HSE06+D3 predicts that trigonal Ag2ZnGeTe4 in P3m1 has a ΔH_f of -0.07 eV atom⁻¹.